DFT results

crystal & symmetry & system & theory & remark & result \\
\hline
rock-salt TaC & No. 225 & - & r²SCAN + Boltzmann transport & this method missed its lab check; the phonons aren't converged; the mean free path is too short for Boltzmann transport to be reliable & resistivity due to electron-phonon scattering at 295 K 21.0 uOhm cm; resistivity due to electron-phonon scattering at 373 K 27.2 uOhm cm; resistivity due to electron-phonon scattering at 673 K 48.9 uOhm cm \\
B33 HfPt & - & r2SCAN-relaxed structure, a < c < b & LAK + Boltzmann transport with a constant mean free path & the same calculation in r2SCAN missed its lab check; the lattice has imaginary phonons at 295 K in one or more functionals & apparent carrier concentration from the magnitude of the mean Hall coefficient at 295 K 9.22 ×10²² cm⁻³; Hall mobility per nanometre of carrier mean free path (T = 295 K) 0.398 cm²/Vs \\